Simulation summary

La2NiGe (P21/m) | r2SCAN | electrons per atom (filled shells, Ge 4s) 1.4 | band centre from the Fermi level (filled shells, Ge 4s) -8.30 eV | electrons per atom (filled shells, Ge 4p) 3.0 | band centre from the Fermi level (filled shells, Ge 4p) -2.12 eV
Ca2Pd3Ga4 (Fmmm) | r2SCAN | electrons per atom (filled shells, Pd 4d) 9.4 | band centre from the Fermi level (filled shells, Pd 4d) -3.37 eV | electrons per atom (filled shells, Ga 4s) 1.3 | band centre from the Fermi level (filled shells, Ga 4s) -6.06 eV | electrons per atom (filled shells, Ga 4p) 2.2 | band centre from the Fermi level (filled shells, Ga 4p) -2.86 eV
LiGdCu2F8 (#97) | r2SCAN+U | electrons per atom (filled shells, F 2p) 5.7 | band centre from the valence band top (filled shells, F 2p) -2.44 eV
FeCo4 (#12) | r2SCAN | electrons per atom (filled shells, Fe 3d) 6.7 | band centre from the Fermi level (filled shells, Fe 3d) -3.15 eV | electrons per atom (filled shells, Co 3d) 7.7 | band centre from the Fermi level (filled shells, Co 3d) -3.22 eV
Y2Co3Ga9 (#63) | r2SCAN | electrons per atom (filled shells, Y 4d) 2.4 | band centre from the Fermi level (filled shells, Y 4d) -2.73 eV | electrons per atom (filled shells, Co 3d) 8.0 | band centre from the Fermi level (filled shells, Co 3d) -1.45 eV | electrons per atom (filled shells, Ga 4s) 1.0 | band centre from the Fermi level (filled shells, Ga 4s) -6.64 eV
PbLu2S4 (#62) | r2SCAN | electrons per atom (filled shells, Pb 6s) 1.9 | band centre from the valence band top (filled shells, Pb 6s) -6.71 eV | electrons per atom (filled shells, Pb 6p) 1.4 | electrons per atom (filled shells, Lu 5d) 1.8 | electrons per atom (filled shells, Lu 4f) 14 | band centre from the valence band top (filled shells, Lu 4f) -3.79 eV
CaAgScS3 (P21/m) | r2SCAN | electrons per atom (filled shells, Ag 4d) 9.7 | band centre from the valence band top (filled shells, Ag 4d) -4.44 eV | electrons per atom (filled shells, Sc 3d) 1.6 | electrons per atom (filled shells, S 3p) 5.0 | band centre from the valence band top (filled shells, S 3p) -2.89 eV
UIr (#63) | r2SCAN | electrons per atom (filled shells, U 6d) 2.7 | band centre from the Fermi level (filled shells, U 6d) -3.07 eV | electrons per atom (filled shells, U 5f) 2.9 | band centre from the Fermi level (filled shells, U 5f) -1.00 eV | electrons per atom (filled shells, Ir 5d) 7.7 | band centre from the Fermi level (filled shells, Ir 5d) -3.26 eV
C15H9N3O2 (P-1) | r2SCAN+rVV10 | electrons per atom (filled shells, C 2p) 2.6 | band centre from the valence band top (filled shells, C 2p) -5.09 eV | electrons per atom (filled shells, H 1s) 0.7 | band centre from the valence band top (filled shells, H 1s) -5.93 eV | electrons per atom (filled shells, O 2p) 4.6 | band centre from the valence band top (filled shells, O 2p) -3.62 eV
Tl3Bi2ScSe6 (#12) | r2SCAN+rVV10 | electrons per atom (filled shells, Tl 6s) 1.9 | band centre from the valence band top (filled shells, Tl 6s) -4.88 eV | electrons per atom (filled shells, Tl 6p) 1.0 | electrons per atom (filled shells, Bi 6s) 2.0 | band centre from the valence band top (filled shells, Bi 6s) -10.55 eV | electrons per atom (filled shells, Bi 6p) 2.3
HgZrTeO6 (#163) | r2SCAN | electrons per atom (filled shells, Hg 5d) 9.9 | band centre from the valence band top (filled shells, Hg 5d) -4.45 eV | electrons per atom (filled shells, Zr 4d) 1.7 | band centre from the valence band top (filled shells, Zr 4d) -3.21 eV | electrons per atom (filled shells, Te 5s) 0.7 | band centre from the valence band top (filled shells, Te 5s) -9.30 eV
PaTcPO (#129) | r2SCAN | electrons per atom (filled shells, P 3p) 3.4 | band centre from the Fermi level (filled shells, P 3p) -4.52 eV | electrons per atom (filled shells, O 2p) 4.6 | band centre from the Fermi level (filled shells, O 2p) -5.98 eV
C3H6NNaO4 (P21/c) | r2SCAN+rVV10 | electrons per atom (filled shells, C 2p) 2.5 | band centre from the valence band top (filled shells, C 2p) -4.75 eV | electrons per atom (filled shells, O 2p) 4.8 | band centre from the valence band top (filled shells, O 2p) -3.39 eV | electrons per atom (filled shells, N 2p) 3.2 | band centre from the valence band top (filled shells, N 2p) -3.70 eV
RbAg2VO4 (#121) | r2SCAN | electrons per atom (filled shells, O 2p) 4.9 | band centre from the valence band top (filled shells, O 2p) -3.43 eV
Sr3Cu2Si2 (#12) | r2SCAN | electrons per atom (filled shells, Cu 3d) 9.8 | band centre from the Fermi level (filled shells, Cu 3d) -2.90 eV | electrons per atom (filled shells, Si 3p) 3.7 | band centre from the Fermi level (filled shells, Si 3p) -1.96 eV
Rb2PdC2 (P-3m1) | r2SCAN | electrons per atom (filled shells, Rb 4p) 6.0 | band centre from the valence band top (filled shells, Rb 4p) -11.51 eV | electrons per atom (filled shells, Pd 4d) 9.3 | band centre from the valence band top (filled shells, Pd 4d) -1.46 eV | electrons per atom (filled shells, C 2p) 3.3 | band centre from the valence band top (filled shells, C 2p) -3.16 eV
MgZnSi2O6 (Pbca) | r2SCAN | electrons per atom (filled shells, Zn 3d) 9.9 | band centre from the valence band top (filled shells, Zn 3d) -4.06 eV | electrons per atom (filled shells, Si 3p) 0.9 | band centre from the valence band top (filled shells, Si 3p) -4.50 eV | electrons per atom (filled shells, O 2p) 5.3 | band centre from the valence band top (filled shells, O 2p) -2.73 eV
CaCu2O3 (Pmmn) | r2SCAN | electrons per atom (filled shells, Cu 3d) 9.3 | band centre from the valence band top (filled shells, Cu 3d) -2.55 eV | electrons per atom (filled shells, O 2p) 5.2 | band centre from the valence band top (filled shells, O 2p) -3.45 eV
CaSnB2S6 (#148) | r2SCAN | electrons per atom (filled shells, Sn 5s) 1.2 | band centre from the valence band top (filled shells, Sn 5s) -7.90 eV | electrons per atom (filled shells, Sn 5p) 1.9 | electrons per atom (filled shells, B 2p) 2.3 | electrons per atom (filled shells, S 3p) 4.6 | band centre from the valence band top (filled shells, S 3p) -2.40 eV
LaRhSi (P213) | r2SCAN | electrons per atom (filled shells, La 5d) 2.0 | band centre from the Fermi level (filled shells, La 5d) -2.24 eV | electrons per atom (filled shells, La 4f) 0.2 | band centre from the Fermi level (filled shells, La 4f) -1.62 eV | electrons per atom (filled shells, Rh 4d) 8.4 | band centre from the Fermi level (filled shells, Rh 4d) -2.79 eV
YAgGe2 (#11) | r2SCAN | electrons per atom (filled shells, Y 4d) 2.1 | band centre from the Fermi level (filled shells, Y 4d) -2.88 eV | electrons per atom (filled shells, Ag 4d) 9.8 | band centre from the Fermi level (filled shells, Ag 4d) -5.61 eV | electrons per atom (filled shells, Ge 4s) 1.4 | band centre from the Fermi level (filled shells, Ge 4s) -9.37 eV
CeFeSb2 (#12) | r2SCAN | electrons per atom (filled shells, Ce 5d) 2.3 | band centre from the Fermi level (filled shells, Ce 5d) -2.60 eV | electrons per atom (filled shells, Ce 4f) 1.2 | band centre from the Fermi level (filled shells, Ce 4f) -0.34 eV | electrons per atom (filled shells, Fe 3d) 6.7 | band centre from the Fermi level (filled shells, Fe 3d) -2.83 eV
CoCuGe (P4/nmm) | r2SCAN | electrons per atom (filled shells, Co 3d) 8.0 | band centre from the Fermi level (filled shells, Co 3d) -1.54 eV | electrons per atom (filled shells, Cu 3d) 9.7 | band centre from the Fermi level (filled shells, Cu 3d) -3.03 eV | electrons per atom (filled shells, Ge 4s) 1.5 | band centre from the Fermi level (filled shells, Ge 4s) -9.08 eV
Rb2SnTeS2 (C2/m) | r2SCAN+rVV10 | electrons per atom (filled shells, Rb 4p) 6.0 | band centre from the valence band top (filled shells, Rb 4p) -10.54 eV | electrons per atom (filled shells, Sn 5s) 1.2 | band centre from the valence band top (filled shells, Sn 5s) -7.98 eV | electrons per atom (filled shells, Sn 5p) 2.1 | electrons per atom (filled shells, Te 5s) 1.8
LiPbP (#166) | r2SCAN+rVV10 | electrons per atom (filled shells, Pb 6s) 1.8 | band centre from the valence band top (filled shells, Pb 6s) -8.51 eV | electrons per atom (filled shells, Pb 6p) 2.0 | electrons per atom (filled shells, P 3p) 4.1 | band centre from the valence band top (filled shells, P 3p) -2.88 eV
RbTl3Ce2Se6 (#12) | r2SCAN+rVV10 | electrons per atom (filled shells, Ce 4f) 1.0 | band centre from the valence band top (filled shells, Ce 4f) -1.13 eV | electrons per atom (filled shells, Se 4p) 4.5 | band centre from the valence band top (filled shells, Se 4p) -2.00 eV
La6PtAs2 (#189) | r2SCAN+rVV10 | electrons per atom (filled shells, La 5d) 2.2 | band centre from the Fermi level (filled shells, La 5d) -1.71 eV | electrons per atom (filled shells, La 4f) 0.2 | band centre from the Fermi level (filled shells, La 4f) -1.47 eV | electrons per atom (filled shells, Pt 5d) 8.8 | band centre from the Fermi level (filled shells, Pt 5d) -3.65 eV
KAu(SO4)2 (#15) | r2SCAN | electrons per atom (filled shells, K 3p) 6.0 | band centre from the valence band top (filled shells, K 3p) -10.74 eV | electrons per atom (filled shells, Au 5d) 8.9 | band centre from the valence band top (filled shells, Au 5d) -3.54 eV | electrons per atom (filled shells, S 3p) 1.3 | band centre from the valence band top (filled shells, S 3p) -6.24 eV
Zn2In (#194) | r2SCAN | electrons per atom (filled shells, Zn 3d) 10 | band centre from the Fermi level (filled shells, Zn 3d) -7.95 eV | electrons per atom (filled shells, In 5s) 1.5 | band centre from the Fermi level (filled shells, In 5s) -5.22 eV | electrons per atom (filled shells, In 5p) 2.6 | band centre from the Fermi level (filled shells, In 5p) -3.84 eV
Rb2KMg2Cl7 (#139) | r2SCAN+rVV10 | electrons per atom (filled shells, Rb 4p) 6.0 | band centre from the valence band top (filled shells, Rb 4p) -8.58 eV | electrons per atom (filled shells, K 3p) 6.0 | band centre from the valence band top (filled shells, K 3p) -11.48 eV | electrons per atom (filled shells, Cl 3p) 5.8 | band centre from the valence band top (filled shells, Cl 3p) -1.30 eV
Tl3Re2OCl10 (I4/mmm) | r2SCAN+rVV10 | electrons per atom (filled shells, Tl 6s) 2.0 | band centre from the valence band top (filled shells, Tl 6s) -3.84 eV | electrons per atom (filled shells, Tl 6p) 0.5 | band centre from the valence band top (filled shells, Tl 6p) -3.45 eV | electrons per atom (filled shells, Re 5d) 4.8 | band centre from the valence band top (filled shells, Re 5d) -3.70 eV
C4H6N2O6 (#2) | r2SCAN+rVV10 | electrons per atom (filled shells, C 2p) 1.9 | band centre from the valence band top (filled shells, C 2p) -6.71 eV | electrons per atom (filled shells, H 1s) 0.4 | band centre from the valence band top (filled shells, H 1s) -7.43 eV | electrons per atom (filled shells, O 2p) 4.7 | band centre from the valence band top (filled shells, O 2p) -3.48 eV